Computed values

Within r²SCAN+SOC, free carriers (electrons) in AgCuGa2O4 (#187) (remark: The undoped crystal's own electrons and holes change the coefficient by 10 μV/K or more up to 10¹⁸ per cm³ at 600 K and up to 10¹⁹ at 900 K, and the second set's often at heavier doping and lower temperature too. Those values hang on the gap, and on giving electrons and holes the same relaxation time. r2SCAN usually makes a gap too narrow. HSE06 gives these bands a gap of 1.64 eV) is found to have a S (600 K, doping 1e+18 cm⁻³) of -409 μV K⁻¹, a S (600 K, doping 1e+19 cm⁻³) of -294 μV K⁻¹ and a S (600 K, doping 1e+20 cm⁻³) of -122 μV K⁻¹.
Free holes in MoO3 (#7) was studied in HSE06+SOC, where its S (600 K, doping 1e+18 cm⁻³) equals 707 μV K⁻¹, its S (600 K, doping 1e+19 cm⁻³) equals 509 μV K⁻¹, its S (600 K, doping 1e+20 cm⁻³) equals 310 μV K⁻¹ and its S (600 K, doping 1e+21 cm⁻³) equals 114 μV K⁻¹.